DFT results

HISS predicts that the (100) surface of Sc2Pd2Ag [P4/mbm] (3.7 Å film) has a computed energy band gap of 0.00 eV. HSE06 predicts that the (100) surface of InAl4PSb4 [I-4] (14.4 Å film) has a computed energy band gap of 0.97 eV. r2SCAN+rVV10 predicts that a two-dimensional structure of ReWS4 [Pmmn, no. 59] (1-layer-thick film) has a computed energy band gap of 0.00 eV. HSE06 gives BiGaCdTe [R3m, no. 160] a computed energy band gap of 0.00 eV.